Computed values

| Compound | Symmetry | Method | Volume [Å³/atom] |
|---|---|---|---|
| Ti2PoS3 | P-6m2 | rev-vdW-DF2 | 20.8 |
| monoclinic Sm2O2(SO4) | C2/c | r²SCAN | 12.5 |